Simulation summary

Compound	Space group	System	expt.	Method	Result
hexagonal Sr$_{3}$VIr$_{2}$O$_{9}$	No. 194	-	-	r2SCAN meta-GGA	net magnetic moment μ 0.07 μ_B/atom
VSSe	-	nanosheet, -1% in-plane biaxial strain	-	HSE06 hybrid DFT	net magnetic moment μ 0.33 μ_B/atom
InAlN2	P3m1	+0.75% uniaxial strain along [0001]	Al0.5In0.5N (alloy, wurtzite, P63mc): optical gap = 2.56 eV (film, sputtered on sapphire, degenerate n-type 10^20-10^21 cm-3, Burstein-Moss shifted)	GW (G0W0@PBE)	calculated band gap 1.63 eV
tetragonal Sr$_{2}$MnNiO$_{6}$	No. 123	-	-	DFT (PBEsol)	theoretical density 5.931 g cm⁻³; average distance from each atom to its closest neighbor 2.028 Å; lattice parameter a 3.796 Å; unit cell dimension c 7.477 Å; avg. NN distance at the Ni site (6 neighbors) 1.895 Å